Computed values

compound	symmetry	functional	remark	mixing energy relative to CdMgGa4O8 and CdMgAl4O8 in the F-43m structure [meV/atom]
rhombohedral ordered Cd0.5Mg0.5Al1.5Ga0.5O4	R3m	r2SCAN+D3(BJ)	doubtful: it includes the strain energy of another functional's geometry	3.696
orthorhombic ordered Cd0.5Mg0.5AlGaO4	Imm2	PBEsol	-	4.777